Task: estimate the GGA-PBEsol result for SnRu2BaO6 in P4/mmm (at 8 GPa) (remark: doubtful: the k-mesh, or the interpolation on it, may be too coarse).
Answer: N(E) within ~0.2 eV of E_F 0.716 states/eV per atom